| Formula | Symmetry | Theory | Remark | Formation energy per atom [eV atom⁻¹] |
|---|---|---|---|---|
| Bi4Se5Te | C2/m | revTPSS | doubtful: it includes the strain energy of another functional's geometry | -0.4 |